Calculated properties

orthorhombic Sr4Pd3Au5Sn2Ge6 [Fmm2, no. 42] / DFT-HSE06 (remark: doubtful: it includes the strain energy of another functional's geometry) / formation energy referenced to the P-4m2 phases of Sr2Pd4SnGe3 and Sr2Au4SnGe3 4.737 meV per atom
monoclinic Sr2Pd3AuSnGe3 [Cm, no. 8] / SG4 (remark: doubtful: it includes the strain energy of another functional's geometry) / formation energy referenced to the P-4m2 phases of Sr2Pd4SnGe3 and Sr2Au4SnGe3 -0.627 meV per atom